First-principles data

crystal & symmetry & functional & remark & energy of mixing ΔE$_{mix}$ (reference states: Ru$_2$Ta$_2$C$_3$ and Ru$_2$Nb$_2$C$_3$, both in space group C2/m) [meV/atom] \\
\hline
Ru$_4$TaNb$_3$C$_6$ & P1 & HSEsol & doubtful: it includes the strain energy of another functional's geometry & -0.477 \\